Simulation summary

r2SCAN+rVV10 run on InTeI [P2_1/c, no. 14] finished: magnetization M = 0.00 μB per atom
r2SCAN run on thallium nickel sulfide (TlNi2S2) [I4/mmm, no. 139] finished: minimum plasma frequency over polarization directions = 0.57 eV, solar absorptivity of a planar surface = 56 %, visible light transmittance of a film 200 nm thick = 0.0 %